Computed values

rhombohedral BaTiO3 in R3m, Cr substituting for Ti, 25% Cr
functional: PBEsol+DMFT
largest local d moment surviving at long times in the paramagnet: 1.990 Bohr magnetons
max. instantaneous d moment: 2.343 Bohr magnetons

(010) orthorhombic La-Rh-Zn compound LaRh2Zn5 surface in Immm, d_slab = 7.5 Å
functional: PBEsol+DMFT
largest local d moment surviving at long times in the paramagnet: 0.027 Bohr magnetons
max. instantaneous d moment: 1.013 Bohr magnetons
quasiparticle mass renormalization: 1.024

tetragonal Hf-Mn-Pd compound HfMnPd6 in P4/mmm, lithium dopant on a palladium site (Li_Pd) (next to 4 Hf and 8 Pd), 1 of 24 replaced
functional: PBEsol+DMFT
largest local d moment surviving at long times in the paramagnet: 4.146 Bohr magnetons
max. instantaneous d moment: 4.217 Bohr magnetons

monoclinic Fe-In compound Fe3In4 in C2/m
functional: PBEsol+DMFT
largest local d moment surviving at long times in the paramagnet: 2.340 Bohr magnetons
max. instantaneous d moment: 2.601 Bohr magnetons

trigonal vanadium hafnium tantalum carbide VHfTaC3 in P3m1
functional: PBEsol+DMFT
largest local d moment surviving at long times in the paramagnet: 0.153 Bohr magnetons
max. instantaneous d moment: 1.758 Bohr magnetons

Ti5MnIr6 in Immm
functional: PBEsol+DMFT
largest local d moment surviving at long times in the paramagnet: 2.143 Bohr magnetons
max. instantaneous d moment: 2.791 Bohr magnetons

karrooite (magnesium dititanate) in Cmcm
functional: PBEsol+DMFT
largest local d moment surviving at long times in the paramagnet: 0.010 Bohr magnetons
max. instantaneous d moment: 1.165 Bohr magnetons

BaLa2FeS5 in I4/mcm
functional: PBEsol+DMFT
largest local d moment surviving at long times in the paramagnet: 3.668 Bohr magnetons
max. instantaneous d moment: 3.725 Bohr magnetons

(10-10) NiAs-type palladium monotelluride surface, d_slab = 3.6 Å
functional: PBEsol+DMFT
largest local d moment surviving at long times in the paramagnet: 0.025 Bohr magnetons
max. instantaneous d moment: 0.697 Bohr magnetons
quasiparticle mass renormalization: 1.026

rhombohedral Mn-Fe-Ni compound MnFe5Ni in R3m, cobalt dopant on an iron site (Co_Fe) (site 4 of 5), dopant: Co, 20%
functional: PBEsol+DMFT
largest local d moment surviving at long times in the paramagnet: 2.739 Bohr magnetons
max. instantaneous d moment: 3.178 Bohr magnetons

orthorhombic lutetium manganite, lead dopant on a manganese site (Pb_Mn), dopant: Pb, 25%
functional: PBEsol+DMFT
largest local d moment surviving at long times in the paramagnet: 3.899 Bohr magnetons
max. instantaneous d moment: 3.989 Bohr magnetons

delafossite CuGaO2 in R-3m, Mn substituting for Cu, 25% Mn
functional: PBEsol+DMFT
largest local d moment surviving at long times in the paramagnet: 4.390 Bohr magnetons
max. instantaneous d moment: 4.457 Bohr magnetons

Z-phase TaCrN in P4/nmm, (100) surface, 4.5 Å film
functional: PBEsol+DMFT
largest local d moment surviving at long times in the paramagnet: 2.259 Bohr magnetons
max. instantaneous d moment: 2.956 Bohr magnetons

orthorhombic cobalt germanide Co5Ge in Cmmm, neutral vacant cobalt site (Vac_Co) (site 1 of 3), periodic cell with 36 atoms
functional: PBEsol+DMFT
largest local d moment surviving at long times in the paramagnet: 0.979 Bohr magnetons
max. instantaneous d moment: 1.639 Bohr magnetons

magnesium metagermanate ilmenite, ruthenium dopant on a germanium site (Ru_Ge), dopant: Ru, 25%
functional: PBEsol+DMFT
largest local d moment surviving at long times in the paramagnet: 1.754 Bohr magnetons
max. instantaneous d moment: 2.083 Bohr magnetons

Nb2AlC MAX phase in P63/mmc, Fe substituting for Al, 25% Fe
functional: PBEsol+DMFT
largest local d moment surviving at long times in the paramagnet: 1.222 Bohr magnetons
max. instantaneous d moment: 2.166 Bohr magnetons